Simulation summary

Cu3MgSi4O12 (space group #4) by r2SCAN+U → enthalpy of formation -2.4 eV atom⁻¹
Cs3Au3Bi2 (space group #166) by HSEsol → computed energy gap 1.5 eV
TaIrSi (space group #62), (111) surface plane by r2SCAN → surface energy γ 2.6 J m-2
Pb8Ti8O23 (space group Pm) by r2SCAN+U → volume per atom 13 A^3/atom
Mn3N (space group #38) by r2SCAN → density 6.18 g cm⁻³, energy relative to competing phases 57 meV/atom, cohesive energy E_c 3.94 eV atom⁻¹, total DOS at the Fermi energy 0.34 per eV per atom
Li11TiP5 (space group #8) by r2SCAN → enthalpy of formation -0.8 eV atom⁻¹
Ba2MnAlN3 (space group #2) by r2SCAN → density 5.61 g cm⁻³, energy relative to competing phases 103 meV/atom, cohesive energy E_c 4.52 eV atom⁻¹
ordered In0.25Al0.75N (space group #8), (10-1) surface plane by r2SCAN → surface energy γ 1.9 J m-2
Li2Bi4Se7 (space group #164) by r2SCAN+rVV10 → shear modulus 12 GPa, Young's modulus 33 GPa
NiTi2V2N3 (space group #11) by r2SCAN → computed energy gap 0.0 eV
NaBiTc2O6 (space group #155) by SCAN → enthalpy of formation -1.6 eV atom⁻¹
MgW9O24 (space group #146) by r2SCAN+U (remark: the magnetic order is undecided) → largest site-resolved magnetic moment 1.36 μB, spontaneous magnetization 0.04 T, energy of the lowest non-ferromagnetic order relative to the ferromagnetic state -16 meV per magnetic atom
CrRu3Si2 (space group #164), (11-20) surface plane by r2SCAN → E_vac − E_F 4.7 eV
BiTeS4 (space group #1) by r2SCAN+rVV10 → computed direct gap E_g^dir 1.03 eV
Fe3Pd3Pt2 (space group #21) by r2SCAN → largest site-resolved magnetic moment 3.44 μB, spontaneous magnetization 1.19 T, magnitude of the spin polarisation P at the Fermi energy 32 %, energy of the lowest non-ferromagnetic order relative to the ferromagnetic state 77 meV per magnetic atom
Ge5SiO12 (space group #2) by r2SCAN → volume per atom 9 A^3/atom